Calculated properties

crystal, space group, system, theory, remark, calculated smallest direct gap [eV], measured
AlAs, -, "(110) slab, ~10 Å thick, outermost As replaced by P", HSE06+D3(BJ), -, 1.953, -
InGaS₂, P3̄m1, -, PBE+D3, -, 0.960, -
Na₅Cl₃Br₂(100) surface, C2/m, t_film = 18.2 Å, HSE06@PBE, -, 5.659, -
InGa2P2As, Cm, "(010) surface, 8.0 Å film", r2SCAN, -, 1.597, -
BaLiTeF, P4/nmm, "(100) surface, 6.7 Å film", rSCAN, -, 1.990, -
NaLaO2, I41/amd, "(110) surface, 6.8 Å film", HSEsol, -, 3.217, -
zinc-blende HgSe(110) surface, F4̄3m, t_film = 15.5 Å, PBE, doubtful: the gap is so narrow that the bands may be crossed or inverted, 0.121, bulk HgSe (F-43m): band gap 0.0 eV (zero-gap material)
In₂CS(112̄0) surface, P3m1, t_film = 5.7 Å, HSE03, -, 0.713, -